DFT results

Compound, Space group, Case, Method, Result
Ni2CuSn, Fm-3m, -, RPA@r2SCAN, E_f -0.2 eV per atom
CrPt₆Cu, #123, "P4/mmm ordered phase, 33% dissimilar pairs", PBEsol, density of states within about 0.4 eV of the Fermi energy 1.041 states/eV per atom; spin polarization around the Fermi energy 27.76 %; largest single-site spin moment (m_max) 2.168 Bohr magnetons; magneto-crystalline anisotropy energy per atom (positive values indicate an easy axis) -0.467 meV per atom; E_MCA/V (easy axis positive) -5.262 MJ/m³; orbital magnetic moment of the most magnetic element 0.160 Bohr magnetons